Computed values

clean Ge(100)-p(2×2) (buckled dimers) + 4.7 HBr/nm², recoil ejection of Br from the surface, outermost Br atom with 1 Br-Ge bond to the surface, 3.991 eV recoil along the outward surface normal, 1.28 nm² cell, 0 K, single trajectory by r²SCAN molecular dynamics => rise of the Br (at 18.39 fs) 0.55 Å, rise of the Br (at 38.19 fs) 1.05 Å, rise of the Br (at 60.19 fs) 1.51 Å, rise of the Br (at 90.99 fs) 2.00 Å, rise of the Br (at 132.79 fs) 2.52 Å